Relaxed structures from a DFT study of these cases:
- W on Zn's site with added H near the interface of amorphous HfO2 on amorphous InGaZn4O7
- W on Zn's site near the interface of amorphous HfO2 on amorphous InGaZn4O7

They can include metastable forms and reference structures, such as a clean host or a free molecule. Learned potentials proposed many of the starting structures, and made any amorphous part.

A periodic cell (Ga11HHf40In11O157WZn43, charge +2, net moment 1 μB), relaxed in r2SCAN:
264
Lattice="11 0 0 0 11 0 0 0 26.5684" pbc="T T T"
O 4.387 8.511 0.162
O 10.968 7.039 0.511
O 2.981 6.378 0.619
O 9.726 9.421 0.803
In 1.429 2.456 0.859
O 6.738 8.903 0.971
Zn 0.151 10.724 1.046
Zn 7.34 7.056 1.109
O 6.175 5.501 1.268
O 1.883 9.901 1.347
Zn 5.886 1.746 1.478
O 1.296 4.426 1.483
Zn 2.864 8.285 1.466
O 5.152 10.931 1.528
In 8 10.431 1.582
O 10.829 1.504 1.997
Zn 4.435 5.946 1.987
O 7.8 1.396 2.21
Zn 10.178 7.858 2.161
Zn 3.294 10.997 2.165
O 2.586 1.794 2.482
O 5.342 3.235 2.537
Zn 5.528 9.08 2.591
Ga 9.272 2.33 2.741
O 8.869 4.094 2.655
Zn 6.894 4.332 2.686
O 8.424 7.231 2.756
O 4.208 7.745 2.877
Zn 1.445 5.154 3.227
O 3.43 5.382 3.608
O 0.097 6.508 3.624
O 7.028 9.952 3.586
Zn 0.949 1.813 3.735
In 3.693 3.182 3.73
O 10.24 9.165 3.872
O 3.961 10.544 4.019
In 9.019 5.691 4.109
Zn 5.755 0.224 4.399
O 1.677 3.505 4.429
O 9.928 1.871 4.479
Zn 8.205 8.689 4.452
O 7.054 4.891 4.593
Ga 3.57 7.004 4.629
O 2.165 8.353 4.565
Zn 10.123 10.933 4.674
Ga 0.381 7.953 4.758
O 5.003 2.054 5.013
O 1.222 0.281 5.131
Ga 2.703 10.022 5.196
Zn 6.323 3.38 5.453
O 8.26 7.195 5.654
O 5.026 7.399 5.694
Zn 1.041 4.672 5.909
O 10.039 4.97 5.858
Zn 9.541 3.071 6.073
Zn 6.5 6.162 6.078
O 8.86 10.409 6.054
O 2.369 6.101 6.227
O 5.974 10.863 6.405
O 0.078 7.962 6.577
Ga 1.121 1.328 6.693
O 7.739 2.443 6.696
Zn 5.343 8.995 6.719
Zn 4.618 1.33 6.756
Ga 7.674 0.531 6.903
O 0.413 2.99 6.926
O 5.33 4.535 6.866
O 3.243 9.483 6.924
In 9.442 6.571 7.312
Zn 10.138 9.591 7.303
O 2.809 1.13 7.417
Zn 3.678 5.311 7.473
Zn 1.971 7.72 7.526
O 0.061 0.277 7.799
O 7.608 5.565 7.98
O 6.311 8.356 8.348
In 6.6 3.665 8.358
O 5.169 2.08 8.481
Ga 2.646 10.489 8.516
O 7.757 0.322 8.725
Zn 0.566 3.931 8.697
O 9.329 8.441 8.71
O 10.629 5.637 8.802
O 3.429 6.945 8.813
O 2.534 4.198 8.894
O 1.474 9.096 8.939
Zn 3.273 2.416 9.207
Zn 4.586 8.39 9.375
Zn 5.794 0.608 9.508
Ga 0.231 0.918 9.533
In 6.702 6.455 9.633
O 4.225 10.302 9.623
O 10.648 2.608 9.801
In 7.631 9.392 9.761
O 2.046 0.819 9.869
O 5.226 5.015 10.095
In 10.807 8.917 10.198
Zn 8.291 1.462 10.444
O 7.273 3.192 10.351
In 3.189 5.605 10.421
Ga 10.18 5.966 10.532
O 10.166 10.9 10.625
O 5.984 8.054 10.85
O 6.906 0.091 11.034
O 8.324 6.075 11.007
O 4.015 2.212 11.079
O 0.454 7.192 11.168
Zn 5.535 3.459 11.327
In 3.464 0.122 11.524
O 8.81 8.812 11.473
Zn 10.845 2.745 11.722
Zn 8.424 4.149 11.755
O 10.422 4.646 11.777
O 2.273 4.725 12.15
O 1.823 10.007 12.148
O 9.027 2.167 12.196
O 3.576 7.101 12.225
Zn 1.887 8.124 12.224
Zn 9.343 10.465 12.348
Zn 2.732 2.812 12.466
Ga 5.13 8.088 12.485
Zn 8.113 7.381 12.576
O 4.935 9.91 12.835
Zn 6.44 0.187 12.868
O 1.006 2.056 13.069
Zn 0.619 5.508 13.059
O 4.983 4.103 13.15
O 3.613 1.102 13.502
Zn 3.555 5.417 13.491
O 6.312 7.046 13.514
O 6.466 1.946 13.712
Zn 1.183 10.946 13.733
O 8.325 0.196 13.807
O 8.127 4.209 13.78
O 9.628 6.607 13.843
O 10.511 9.547 13.778
Ga 8.332 2.221 13.935
O 1.15 7.412 13.937
Zn 6.384 5.023 14.122
O 8.207 8.524 14.633
Hf 4.744 2.388 14.657
O 0.101 4.636 14.74
W 10.421 7.993 14.745
Zn 4.029 10.425 14.656
O 2.867 3.282 14.859
Hf 0.844 2.756 15.034
O 4.497 8.428 15.032
O 2.156 9.811 15.155
O 3.171 5.916 15.328
O 9.645 2.607 15.379
O 0.675 0.802 15.509
Hf 9.204 4.891 15.474
Hf 2.588 7.838 15.562
Hf 6.341 7.766 15.558
Hf 8.462 10.269 15.567
O 7.308 5.979 15.757
O 5.176 4 15.91
O 4.817 0.79 15.993
H 9.399 7.259 15.981
O 0.611 7.5 16.231
O 7.566 0.953 16.289
O 10.144 9.399 16.309
O 6.78 9.524 16.504
O 7.913 3.781 16.565
Hf 3.254 4.494 16.78
O 1.503 3.4 16.915
Hf 1.135 10.441 16.97
O 5.342 6.819 17.162
O 2.655 8.696 17.412
Hf 5.965 0.194 17.535
Hf 8.729 2.125 17.493
Hf 6.45 4.871 17.483
O 9.755 5.661 17.533
Hf 10.318 7.571 17.826
O 10.374 0.736 17.917
O 2.129 0.749 17.964
O 2.836 6.006 18.158
O 4.726 4.138 18.326
Hf 0.955 2.253 18.542
O 10.139 3.218 18.542
Hf 4.065 7.689 18.496
O 8.714 8.555 18.648
O 4.904 9.779 18.593
O 7.756 0.523 18.746
O 0.233 9.402 18.688
O 7.531 3.219 18.827
O 7.455 5.923 18.903
O 5.226 1.443 19.086
O 2.278 3.639 19.35
Hf 9.05 4.746 19.445
O 0.509 6.974 19.386
Hf 9.493 10.493 19.526
O 5.606 7.477 19.846
Hf 4.205 3.141 20.035
Hf 1.828 5.497 20.096
Hf 7.66 7.687 20.213
Hf 4.431 10.82 20.306
O 2.949 7.486 20.366
Hf 1.147 8.712 20.405
O 2.485 10.214 20.368
O 0.814 1.82 20.501
Hf 7.252 1.913 20.546
O 9.165 1.179 20.703
O 10.898 4.623 20.675
O 8.998 6.386 20.872
O 8.611 9.385 21.03
O 3.491 1.479 21.103
O 5.862 3.368 21.089
O 8.528 3.672 21.115
O 3.613 4.939 21.12
O 10.99 10.305 21.067
O 6.259 0.23 21.19
Hf 10.305 2.663 21.569
Hf 4.769 7.345 21.696
O 4.618 9.422 21.833
Hf 1.737 0.542 21.852
O 0.004 7.92 22.047
O 6.75 8.069 22.137
O 1.444 5.896 22.221
Hf 10.198 5.831 22.474
O 5.86 5.853 22.568
O 7.43 2.123 22.722
Hf 9.857 9.724 22.789
O 10.961 1.136 22.881
O 1.824 3.213 22.923
Hf 6.668 4.001 22.939
O 1.817 9.607 22.919
Hf 6.343 10.064 22.857
Hf 3.049 4.655 23.111
O 10.385 3.87 23.215
O 3.564 7.142 23.301
O 8.322 5.414 23.441
Hf 1.542 7.62 23.488
O 8.221 10.703 23.47
O 4.692 3.466 23.639
O 8.904 8.115 23.701
O 2.406 0.921 23.788
Hf 7.134 7.028 24.053
O 5.659 0.449 24.211
Hf 0.624 2.39 24.475
O 10.966 6.602 24.45
O 5.929 8.745 24.518
O 10.863 9.535 24.617
Hf 7.771 1.383 24.657
O 2.46 5.61 24.821
Hf 4.088 1.87 24.873
O 7.301 3.499 24.939
Zn 9.221 4.021 24.932
O 9.588 1.949 24.972
Hf 1.903 10.357 25.031
O 5.628 6.003 25.179
O 2.207 8.334 25.264
Hf 3.957 7.077 25.462
O 2.449 2.841 25.619
Hf 9.875 8.027 25.63
O 0.027 3.969 25.772
O 3.676 10.994 25.797
O 8.17 7.018 25.881
O 0.83 0.805 26.009
O 7.311 0.2 26.247
Zn 5.99 4.335 26.236
Hf 5.527 10.084 26.153
O 5.256 2.501 26.325
Hf 1.13 5.562 26.409

A periodic cell (Ga11HHf40In11O157WZn43, charge +5), relaxed in r2SCAN:
264
Lattice="11 0 0 0 11 0 0 0 26.5684" pbc="T T T"
O 4.412 8.476 0.16
O 2.978 6.34 0.63
O 10.971 7.062 0.572
In 1.449 2.5 0.864
O 9.731 9.447 0.87
O 6.732 8.917 1.032
Zn 0.146 10.753 1.094
Zn 7.337 7.079 1.153
O 1.911 9.916 1.215
O 6.182 5.522 1.304
Zn 5.887 1.75 1.524
O 1.247 4.444 1.496
Zn 2.873 8.285 1.452
In 7.992 10.449 1.629
O 5.163 10.935 1.554
O 10.839 1.526 2.014
Zn 4.437 5.949 2.01
Zn 3.296 0.005 2.134
O 7.805 1.413 2.236
Zn 10.173 7.869 2.207
O 2.606 1.802 2.462
O 5.376 3.237 2.601
Zn 5.502 9.101 2.641
Ga 9.279 2.351 2.747
O 8.882 4.115 2.662
Zn 6.917 4.344 2.7
O 8.418 7.245 2.801
O 4.185 7.749 2.889
Zn 1.455 5.163 3.232
O 3.435 5.373 3.612
O 7.014 9.964 3.63
Zn 0.956 1.816 3.716
In 3.697 3.176 3.739
O 0.094 6.501 3.663
O 10.235 9.168 3.909
O 3.952 10.536 4
In 9.025 5.691 4.124
Zn 5.731 0.205 4.45
O 1.686 3.487 4.428
Zn 8.181 8.675 4.45
O 9.919 1.884 4.487
O 7.068 4.89 4.615
Ga 3.546 7.004 4.631
O 2.155 8.366 4.572
Zn 10.101 10.953 4.651
Ga 0.38 7.952 4.78
O 4.997 2.032 5.039
O 1.23 0.29 5.097
Ga 2.701 10.03 5.187
Zn 6.318 3.367 5.428
O 8.234 7.206 5.682
O 4.987 7.396 5.74
Zn 0.998 4.655 5.873
O 10.008 4.963 5.882
O 8.838 10.466 6.046
Zn 9.511 3.061 6.075
O 2.32 6.081 6.14
Zn 6.478 6.163 6.051
O 5.934 10.833 6.479
Ga 1.139 1.337 6.644
O 0.074 7.976 6.602
O 7.706 2.454 6.718
Zn 4.61 1.352 6.789
O 5.325 4.513 6.843
Zn 5.261 8.962 6.837
Ga 7.635 0.547 6.904
O 0.389 2.97 6.912
O 3.205 9.505 6.933
Zn 10.091 9.608 7.244
Zn 3.672 5.319 7.342
In 9.415 6.569 7.316
O 2.804 1.155 7.421
Zn 1.93 7.716 7.494
O 0.168 0.209 7.772
O 7.574 5.595 8.022
In 6.566 3.697 8.371
O 5.146 2.105 8.53
Ga 2.603 10.524 8.511
O 3.383 6.859 8.616
O 6.1 8.351 8.608
O 9.245 8.463 8.635
O 7.741 0.33 8.723
Zn 0.56 3.954 8.651
O 10.63 5.655 8.779
O 2.516 4.159 8.902
O 1.56 9.059 9.033
Zn 3.263 2.404 9.258
Zn 5.748 0.587 9.486
Ga 0.255 0.989 9.453
Zn 4.27 8.357 9.477
O 10.601 2.647 9.734
In 6.703 6.474 9.684
O 4.185 10.316 9.659
In 7.601 9.425 9.763
O 2.048 0.849 9.886
O 5.251 5.011 10.117
In 10.757 8.957 10.082
In 3.213 5.612 10.306
Zn 8.251 1.467 10.393
O 7.284 3.214 10.355
Ga 10.224 5.962 10.521
O 10.224 10.978 10.54
O 6.844 0.102 11.014
O 8.405 6.087 11.047
O 0.405 7.254 11.098
O 4.001 2.189 11.192
O 6.451 7.924 11.213
O 3.629 7.581 11.314
Zn 5.555 3.436 11.351
O 8.968 8.966 11.356
In 3.466 0.103 11.561
Zn 10.814 2.688 11.655
Zn 8.472 4.149 11.729
O 10.518 4.625 11.746
Zn 1.899 8.143 11.967
O 9.013 2.098 12.175
O 2.496 4.944 12.181
Zn 8.058 7.628 12.345
O 1.847 10.005 12.285
Zn 9.453 10.645 12.26
Zn 2.72 2.95 12.449
Ga 5.064 8.022 12.395
Zn 6.463 0.107 12.865
O 4.992 9.798 12.892
O 1.009 2.061 12.983
Zn 0.746 5.376 13.02
O 5.088 3.944 13.219
O 8.314 0.091 13.731
Zn 1.512 0.152 13.748
O 3.531 0.829 13.686
O 8.191 4.222 13.711
Zn 3.688 5.275 13.739
O 5.305 6.716 13.703
O 1.234 7.221 13.713
O 10.34 9.447 13.736
O 6.468 1.83 13.825
Ga 8.328 2.139 13.926
Zn 6.451 4.985 14.059
O 7.58 8.289 14.223
O 2.845 3.248 14.473
O 9.593 6.815 14.543
H 8.71 7.33 14.525
Hf 4.71 2.333 14.694
O 0.074 4.578 14.667
W 0.067 8.177 14.736
Zn 4.202 10.318 14.717
Hf 0.883 2.738 14.986
O 9.672 2.479 15.302
O 4.097 8.526 15.347
Hf 8.288 9.911 15.342
O 1.48 9.236 15.411
O 0.937 0.734 15.497
Hf 9.212 4.808 15.463
O 3.139 5.76 15.523
Hf 5.957 7.623 15.512
O 7.129 5.912 15.729
O 4.885 0.73 16.057
O 5.02 3.767 16.126
O 9.859 8.968 16.238
O 7.746 0.621 16.282
Hf 2.57 7.522 16.263
O 7.824 3.628 16.409
O 0.576 7.127 16.35
O 6.618 9.363 16.383
O 1.641 3.305 16.789
Hf 3.301 4.451 17.089
Hf 1.137 10.569 17.19
O 5.231 6.855 17.262
Hf 8.769 2.043 17.37
O 9.538 5.756 17.355
Hf 6.063 0.119 17.542
Hf 6.54 4.817 17.528
O 2.595 8.868 17.82
O 10.477 0.748 17.911
Hf 10.231 7.548 17.874
O 2.176 0.886 18.068
O 10.168 3.305 18.147
O 2.812 6.228 18.07
O 4.859 4.337 18.54
Hf 0.957 2.405 18.596
Hf 4.2 7.831 18.719
O 8.657 8.541 18.73
O 0.14 9.407 18.682
O 5.039 9.767 18.698
O 7.807 0.566 18.771
O 7.623 3.225 18.754
O 7.512 5.88 18.971
O 5.262 1.458 19.08
O 2.462 3.764 19.104
Hf 9.146 4.684 19.4
O 0.497 6.969 19.385
Hf 9.485 10.503 19.587
O 5.697 7.431 19.966
Hf 4.295 3.155 20.108
Hf 1.811 5.503 20.143
O 0.112 4.359 20.31
Hf 7.745 7.624 20.317
Hf 1.205 8.743 20.349
O 2.569 10.22 20.44
Hf 4.508 10.907 20.364
O 0.908 1.799 20.491
O 3.003 7.451 20.47
Hf 7.372 1.97 20.566
O 9.268 1.192 20.731
O 9.14 6.325 20.907
O 8.704 3.62 21.004
O 5.956 3.412 21.123
O 8.697 9.376 21.093
O 0.077 10.312 21.063
O 6.342 0.296 21.23
O 3.558 1.519 21.19
O 3.504 4.785 21.219
Hf 10.448 2.716 21.63
Hf 4.829 7.392 21.811
Hf 1.785 0.554 21.922
O 4.692 9.464 21.858
O 0.115 7.982 22.06
O 1.359 5.84 22.231
O 6.823 8.097 22.215
O 5.897 5.875 22.586
Hf 10.059 6.056 22.749
O 7.51 2.219 22.75
O 1.607 3.055 22.799
Hf 9.973 9.774 22.804
O 10.938 1.048 22.915
Hf 6.401 10.101 22.884
O 1.854 9.642 23.04
Hf 6.538 3.995 23.075
Hf 2.834 4.504 23.141
O 10.335 4.029 23.18
O 3.596 7.179 23.359
Hf 1.613 7.631 23.503
O 8.277 10.663 23.518
O 4.588 3.447 23.642
O 8.242 5.387 23.575
O 9.06 7.938 23.631
O 2.396 0.927 23.882
Hf 7.137 7.061 24.124
O 5.707 0.502 24.223
Hf 0.589 2.306 24.545
O 5.977 8.782 24.542
O 0.041 6.641 24.564
Hf 7.784 1.367 24.676
O 10.847 9.58 24.691
O 2.438 5.602 24.803
Hf 4.092 1.847 24.935
Zn 9.2 3.991 24.931
O 9.598 1.954 25.004
O 7.251 3.436 25.025
Hf 1.928 10.327 25.142
O 5.656 5.975 25.196
O 2.198 8.295 25.32
Hf 3.959 7.021 25.496
O 2.428 2.903 25.561
Hf 9.916 8.072 25.706
O 0.022 3.973 25.758
O 3.723 10.986 25.832
O 8.171 7.141 25.924
O 0.848 0.832 26.07
Hf 5.559 10.066 26.196
O 7.327 0.204 26.277
Zn 5.983 4.322 26.32
O 5.171 2.532 26.416
Hf 1.11 5.578 26.411

A periodic cell (Ga11HHf40In11O157WZn43, charge +5), relaxed in r2SCAN:
264
Lattice="11 0 0 0 11 0 0 0 26.5684" pbc="T T T"
O 4.399 8.466 0.164
O 2.965 6.335 0.636
O 10.958 7.052 0.565
In 1.453 2.481 0.864
O 9.728 9.438 0.865
O 6.724 8.91 1.037
Zn 0.151 10.736 1.099
Zn 7.337 7.076 1.16
O 6.185 5.515 1.305
O 1.905 9.903 1.27
Zn 5.887 1.744 1.518
O 1.239 4.427 1.494
Zn 2.871 8.275 1.469
In 7.99 10.443 1.623
O 5.16 10.931 1.554
O 10.845 1.515 2.016
Zn 4.44 5.946 2.01
O 7.809 1.406 2.232
Zn 10.179 7.864 2.209
Zn 3.298 10.996 2.15
O 2.617 1.798 2.463
O 5.385 3.232 2.597
O 8.89 4.102 2.672
Zn 6.925 4.338 2.703
Zn 5.505 9.1 2.655
Ga 9.285 2.337 2.752
O 8.425 7.237 2.806
O 4.196 7.739 2.899
Zn 1.467 5.152 3.227
O 3.445 5.365 3.616
O 7.028 9.958 3.636
Zn 0.965 1.809 3.713
In 3.712 3.168 3.743
O 0.107 6.493 3.668
O 10.246 9.157 3.913
O 3.977 10.527 4.008
In 9.038 5.683 4.128
O 1.699 3.477 4.43
Zn 5.754 0.202 4.46
O 9.931 1.869 4.493
Zn 8.199 8.671 4.46
O 7.079 4.888 4.618
Ga 3.559 6.996 4.642
O 2.168 8.358 4.581
Zn 10.123 10.938 4.669
Ga 0.393 7.945 4.787
O 5.024 2.03 5.044
O 1.252 0.283 5.091
Ga 2.722 10.022 5.191
Zn 6.347 3.361 5.442
O 8.249 7.201 5.698
O 5.002 7.393 5.756
Zn 1.014 4.654 5.871
O 10.023 4.956 5.887
Zn 9.532 3.051 6.081
O 2.339 6.075 6.144
Zn 6.495 6.162 6.055
O 8.866 10.441 6.067
O 5.96 10.824 6.491
Ga 1.169 1.34 6.632
O 0.086 7.968 6.611
O 7.73 2.441 6.728
Zn 4.646 1.355 6.798
Ga 7.664 0.532 6.912
O 0.415 2.969 6.912
O 5.351 4.515 6.853
Zn 5.294 8.953 6.861
O 3.228 9.498 6.936
Zn 3.695 5.322 7.345
In 9.437 6.562 7.328
Zn 10.113 9.595 7.29
O 2.834 1.157 7.406
Zn 1.941 7.712 7.505
O 0.199 0.207 7.758
O 7.607 5.594 8.056
In 6.581 3.71 8.389
O 5.184 2.095 8.547
Ga 2.626 10.527 8.497
O 3.404 6.864 8.617
O 7.77 0.304 8.731
Zn 0.593 3.954 8.65
O 6.148 8.354 8.656
O 9.305 8.456 8.712
O 10.682 5.666 8.774
O 2.55 4.162 8.909
O 1.585 9.066 9.037
Zn 3.297 2.406 9.255
Ga 0.273 0.988 9.434
Zn 5.811 0.544 9.459
Zn 4.304 8.359 9.47
O 4.219 10.323 9.631
O 10.605 2.644 9.711
In 6.762 6.484 9.732
In 7.681 9.401 9.846
O 2.068 0.858 9.867
O 5.293 5.021 10.134
In 10.831 8.971 10.162
In 3.25 5.622 10.309
Zn 8.286 1.481 10.361
O 7.311 3.215 10.368
Ga 10.272 5.98 10.513
O 10.222 10.99 10.518
O 6.906 0.089 11.031
O 8.47 6.109 11.067
O 0.491 7.229 11.129
O 4.013 2.2 11.197
O 3.705 7.59 11.309
O 6.572 7.929 11.282
Zn 5.577 3.427 11.362
In 3.505 0.112 11.522
O 9.081 8.962 11.481
Zn 10.839 2.691 11.629
Zn 8.51 4.165 11.703
O 10.551 4.619 11.72
Zn 1.989 8.159 11.993
O 9.05 2.073 12.176
O 2.516 4.974 12.186
O 1.858 10.029 12.221
Zn 9.411 10.734 12.248
Ga 5.139 8.049 12.397
Zn 2.755 2.99 12.466
Zn 8.176 7.616 12.499
O 4.965 9.832 12.847
Zn 6.473 0.097 12.876
O 1.039 2.094 12.963
Zn 0.762 5.412 12.992
O 5.051 3.96 13.217
Zn 1.634 0.214 13.69
O 3.548 0.845 13.68
O 8.153 4.224 13.666
Zn 3.688 5.331 13.744
O 5.295 6.733 13.711
O 1.296 7.293 13.726
O 8.316 0.135 13.77
O 6.443 1.85 13.784
Ga 8.303 2.149 13.906
Zn 6.43 5.024 14.009
O 10.408 9.687 13.952
O 7.422 8.469 14.2
O 9.626 6.889 14.302
O 2.822 3.229 14.519
H 10.77 10.456 14.494
O 0.032 4.588 14.611
Hf 4.706 2.36 14.704
Zn 4.235 10.338 14.71
W 10.966 8 14.758
Hf 0.815 2.751 14.958
O 9.624 2.542 15.298
O 0.7 0.66 15.352
Hf 9.145 4.831 15.417
O 4.143 8.559 15.369
Hf 8.251 9.904 15.367
O 3.076 5.796 15.504
Hf 5.996 7.643 15.516
O 1.468 9.222 15.459
O 7.149 5.931 15.69
O 4.888 0.741 16.05
O 5 3.815 16.108
Hf 2.567 7.608 16.21
O 7.7 0.641 16.281
O 0.522 7.075 16.289
O 9.834 8.927 16.264
O 7.792 3.661 16.407
O 6.64 9.342 16.495
O 1.56 3.317 16.761
Hf 3.245 4.464 17.053
Hf 1.042 10.519 17.122
O 9.525 5.764 17.296
O 5.241 6.819 17.261
Hf 8.719 2.06 17.366
Hf 6.492 4.848 17.515
Hf 6.04 0.107 17.556
O 2.557 8.832 17.838
O 10.416 0.737 17.874
O 2.117 0.862 17.928
Hf 10.169 7.547 17.892
O 2.783 6.215 18.06
O 10.133 3.289 18.178
O 4.816 4.33 18.518
Hf 0.929 2.363 18.551
Hf 4.177 7.794 18.708
O 8.628 8.534 18.741
O 0.108 9.406 18.667
O 4.994 9.75 18.704
O 7.773 0.564 18.777
O 7.581 3.225 18.752
O 7.506 5.89 18.951
O 5.227 1.446 19.08
O 2.416 3.743 19.076
Hf 9.113 4.674 19.404
O 0.468 6.966 19.368
Hf 9.457 10.51 19.588
O 5.67 7.411 19.967
Hf 4.264 3.15 20.087
Hf 1.782 5.491 20.123
O 0.073 4.381 20.333
Hf 7.713 7.619 20.329
Hf 1.188 8.74 20.327
O 2.538 10.226 20.421
Hf 4.482 10.893 20.365
O 0.881 1.794 20.46
O 2.978 7.443 20.465
Hf 7.339 1.965 20.567
O 9.243 1.194 20.726
O 9.107 6.322 20.908
O 8.672 3.618 21.005
O 0.05 10.306 21.049
O 5.921 3.405 21.115
O 8.664 9.378 21.089
O 6.317 0.288 21.23
O 3.527 1.516 21.176
O 3.468 4.77 21.2
Hf 10.431 2.717 21.617
Hf 4.802 7.39 21.81
Hf 1.76 0.556 21.907
O 4.664 9.459 21.865
O 0.096 7.976 22.044
O 1.34 5.837 22.23
O 6.796 8.093 22.216
O 5.873 5.87 22.58
O 7.48 2.212 22.746
Hf 10.045 6.045 22.739
O 1.583 3.051 22.79
Hf 9.95 9.763 22.795
O 10.919 1.048 22.903
Hf 6.379 10.097 22.886
O 1.835 9.64 23.022
Hf 6.512 3.99 23.069
Hf 2.811 4.502 23.132
O 10.311 4.018 23.176
O 3.571 7.159 23.355
Hf 1.59 7.627 23.491
O 8.258 10.658 23.515
O 4.564 3.443 23.639
O 8.223 5.383 23.57
O 9.041 7.933 23.623
O 2.386 0.925 23.865
Hf 7.119 7.054 24.126
O 5.687 0.498 24.223
Hf 0.568 2.301 24.541
O 5.958 8.777 24.543
O 0.025 6.637 24.554
Hf 7.764 1.361 24.673
O 10.835 9.568 24.677
O 2.422 5.587 24.808
Hf 4.077 1.842 24.933
Zn 9.179 3.986 24.925
O 9.58 1.946 25
O 7.232 3.43 25.02
Hf 1.914 10.326 25.112
O 5.638 5.971 25.195
O 2.189 8.297 25.306
Hf 3.937 7.014 25.496
O 2.407 2.891 25.558
Hf 9.905 8.064 25.7
O 0.001 3.968 25.751
O 3.702 10.978 25.829
O 8.158 7.137 25.921
O 0.836 0.815 26.061
Hf 5.541 10.058 26.202
O 7.311 0.199 26.274
Zn 5.97 4.318 26.32
O 5.154 2.529 26.414
Hf 1.095 5.562 26.412
